Calculated properties

Q: What does DFT (PBEsol) give for the (10-10) β1-K2UF6 surface (film 22.7 angstroms in thickness)?
A: The electron affinity is 2.70 eV.

Q: What does DFT (PBEsol) give for the point defect Mn_Fe in FeAsO4 (C2, monoclinic) (1-in-4 replacement)?
A: The substitution energy is -0.61 eV.

Q: What does r2SCAN meta-GGA give for the point defect Zr_i^0 in ScZr4N (P-1, triclinic) (periodic cell with 36 atoms)?
A: The largest shift of a host atom is 2.740 Å.

Q: What does N12 give for the point defect V_Sb^0 (5-fold site) in Ba2Pd4SnSb3 (P-4m2, tetragonal) (periodic cell with 30 atoms)?
A: The density of states within about 0.4 eV of the Fermi level is 0.488 states/eV per atom.

Task: estimate the DFT (PBEsol) result for the (100) surface of TaFeSi (Pnma) (12.2 Å film).
Answer: surface energy 3.40 J/m2

Q: What does r2SCAN meta-GGA give for the (110) Hf5ZrCo4 surface (P4/mmm, tetragonal) (film 8.9 angstroms in thickness)?
A: The work function is 4.05 eV.

Task: estimate the r2SCAN meta-GGA result for a neutral Mn vacancy in Nb2Mn3Ge (R-3m) (24-atom cell) (remark: doubtful).
Answer: net spin moment of the cell 18.79 μB

Task: estimate the DFT-LDA result for the (010) TaNbP2 surface (Pc, monoclinic) (film 14.1 angstroms in thickness).
Answer: work function 4.10 eV